* Y-124 (No. 65): BEEF-vdW B_0 94 GPa; vs lab value: bulk modulus = 120 GPa (adiabatic)